otherwise Cl-covered Si(001)-2×1, reaction SiH3CH3(g) → SiH2CH3* + H* (dissociative adsorption) at the two atoms of one dimer (bare Si and bare Si), 2.36 nm² cell by HSE06-D3(BJ)//r²SCAN+rVV10 (remark: not checked against measurements) => adsorption energy before reaction (negative if bound) -0.91 eV, reaction energy (from the separated reactants to the product) -2.61 eV
silanol-terminated SiO2(101) in the α-cristobalite structure, α_OH = 4.9 OH/nm² (single silanols only), reaction O-SiH(NMe2)2* + OH → O-Si(NMe2)2(OH)* + H (ligand's substitution by a radical; following O-H* + SiH(NMe2)3 → O-SiH(NMe2)2* + HNMe2; the grafted Si is bonded to one O of the surface), 1.63 nm² cell by ωB97M-V//r²SCAN+rVV10 (remark: not checked against measurements; the surface has already gained unpaired spins) => adsorption energy before reaction (negative if bound) -1.42 eV